DFT results

Formula  Space group  System  Method  Remark  Result  measured
wurtzite AlN  P63mc  -0.75% biaxial strain in the (0001) plane  DFT-LDA  -  hole effective mass (harmonic mean over directions) 0.693 m_e; strain-induced change in total energy 1.955 meV/atom; average in-plane stress (σ$_{xx}$ + σ$_{yy}$)/2 (tensile > 0) -3.656 GPa  -
zincblende ZnS  No. 216  at 7.5 gigapascals  GGA-PBEsol  -  hole effective mass (harmonic mean over directions) 0.362 m_e; polycrystalline shear modulus in the Voigt-Reuss-Hill approximation 32.71 GPa; VRH-averaged elastic modulus E 89.40 GPa; c$_{11}$ 136.7 GPa; c$_{12}$ 99.37 GPa  ZnS (F-43m) at ambient pressure: Young's modulus 74.5 GPa (Cleartran); ZnS (cubic, F-43m) at ambient pressure: shear modulus 33 GPa (293 K, polycrystal average from single-crystal data), C12 64.6 GPa; ZnS (zincblende, F-43m) at ambient pressure: hole mass 0.59 m_e (300 K), C11 103.2 GPa (293 K, resonance method)
cubic perovskite CsCaF3  Pm-3m  -  GGA-PBE  doubtful  hole effective mass (harmonic mean over directions) 3.654 m_e  -
K2Sb2Al2O7  P-3m1  -  GGA-PBEsol  -  hole effective mass (harmonic mean over directions) 2.949 m_e  -